With HISS, we obtain for the (100) surface of Mg4MnSTe4 (I-4) (14.7 Å film) a theoretical band gap of 2.00 eV.
Calculations on the (100) surface of intermetallic LaAu2ZnGa (I-4m2, tetragonal) (t_film = 8.6 Å) with r2SCAN+SOC yield a density of states within about 0.2 eV of the Fermi level of 0.646 states/eV per atom.
With DFT-r2SCAN, we obtain for a neutral Zr vacancy in ZrNbTe4 (P-3m1) (24-atom cell, from the pure elements) (remark: doubtful: it includes the strain energy of another functional's geometry) a formation energy of 4.83 eV.
Calculations on bismuth incorporated on the arsenic sublattice in B1 AsIn (1 out of 16) with DFT-HSE06 (remark: doubtful: it includes the strain energy of another functional's geometry) yield a substitution energy of 0.52 eV.
Calculations on the magnesium gold indium germanide Mg3Au2InGe3 (Cm, monoclinic) with MACE-MPA-0 (machine-learned potential) yield a shear modulus (Hill average) of 11.29 GPa, a Young's modulus (Hill average) of 31.77 GPa, a highest zone-centre vibration of the computed cell of 228.5 cm⁻¹, a Poisson's ratio (Hill average) of 0.407, a longitudinal speed of sound in a polycrystal of 3.181 km/s and a transverse speed of sound in a polycrystal of 1.262 km/s.
With PET-OMat-S (machine-learned potential), we obtain for zirconium incorporated on the tantalum sublattice in intermetallic TaMo3 (P4/nmm, tetragonal) (1 out of 8) a substitution energy of 0.43 eV.
Calculations on iron incorporated on the lithium sublattice (site 1 of 3) in lithium tantalum oxide Li7TaO6 (R3, rhombohedral) (1 out of 28) with DFT-PBEsol yield a net spin moment of the cell of 3 μB and a largest spin moment on one atom of 2.946 μB.
Calculations on a neutral scandium vacancy in scandium bismuth oxide ScBiO3 (R-3, rhombohedral) (simulation box of 30 atoms) with DFT-r2SCAN yield a theoretical widest gap near the Fermi level of 1.446 eV and a theoretical gap between filled and empty levels of 0.266 eV.
Calculations on the dysprosium copper antimonide DyCuSb2 (P4/nmm, tetragonal) with DFT-PBEsol yield a lattice constant a of 4.294 Å, a lattice constant c of 9.501 Å, a density of 8.903 g/cm³, a mean distance to the nearest neighbour of 2.859 Å and a shortest distance between two atoms of 2.630 Å.
With HISS, we obtain for the (110) surface of Fe2Ge (I4/mmm) (10.8 Å film) (remark: doubtful: the cells may be in different spin or electronic states, so their differences needn't come from the stated change) a work function of 4.22 eV.
Calculations on a neutral carbon vacancy in CN4Ti5 (I4/mmm, tetragonal) (50-atom supercell, referenced to the pure elements) with r2SCAN+rVV10 yield a formation energy of 1.25 eV.
Calculations on the (100) surface of Rb2PdH4 (P42/mnm) (14.5 Å film) with r2SCAN+D3(BJ) yield a surface energy of 0.29 J/m².
With WC, we obtain for copper incorporated on the zinc sublattice (site 3 of 4) in Cd4S7SeZn4 (P3m1, trigonal) (1 out of 12) (remark: doubtful: it includes the strain energy of another functional's geometry) a substitution energy of 1.99 eV.
With r2SCAN+rVV10+SOC, we obtain for bismuth incorporated on the selenium sublattice (site 7 of 7) in Hf3SSe7Zr (P3m1, trigonal) (1 out of 21) (remark: doubtful: it includes the strain energy of another functional's geometry) a substitution energy of 2.99 eV.
Calculations on Nb substituting for Si in α-quartz SiO2 (P3221) (1 in 9) with DFT (LDA) (remark: doubtful: differences from other cells or methods may come from unequal k-meshes, smearings or other settings) yield a largest spin moment on one atom of 0.628 μB.
Calculations on the (0001) surface of intermetallic Pt3Al2 (P6_3/mmc, hexagonal) (t_film = 13.0 Å) with DFT-PBEsol yield a work function of 4.97 eV.
With r2SCAN+D3(BJ), we obtain for a 2D form of titanium telluride Ti3Te2 (I4/mmm, tetragonal) (number of layers: 3) a mean distance to the nearest neighbour of 2.805 Å, a height between the outermost atoms of 23.21 Å and a mean spacing of the layers of 8.773 Å.
Calculations on a neutral tellurium vacancy (next to 3 Ga and 3 Ge) in GaGeInTe3 (P3m1, trigonal) (24-atom supercell, referenced to the pure elements) with SevenNet-l3i5 (machine-learned potential) yield a formation energy of 1.33 eV.
Calculations on the (101) surface of intermetallic Hf5Fe4Pd (P4/mmm, tetragonal) (t_film = 12.1 Å) with DFT-r2SCAN yield a surface energy of 2.75 J/m².
With optB88-vdW, we obtain for Sc14HfTi (Amm2) a density of states within about 0.4 eV of the Fermi level of 1.677 states/eV per atom.
Calculations on C4Ge2PbSi3Sn2 (P1, triclinic) with WC yield a density of states within about 0.4 eV of the Fermi level of 0.203 states/eV per atom.
With MGGAC, we obtain for the scandium iron arsenide ScFe4As2 (P4_2/mnm, tetragonal) a density of states within about 0.4 eV of the Fermi level of 0.606 states/eV per atom, a spin polarisation near the Fermi level of -37.45 % and a largest spin moment on one atom of 2.540 μB.
Calculations on Ca3Ir2Ge4 (C2/m) with DFT-HSE06 (remark: doubtful: it includes the strain energy of another functional's geometry) yield a formation energy of -0.68 eV per atom.
Calculations on a neutral interstitial oxygen atom in silver rhodium bromide Ag2RhBr6 (P-31m, trigonal) (simulation box of 27 atoms) with r2SCAN+D3(BJ) yield a largest shift of a host atom of 0.937 Å.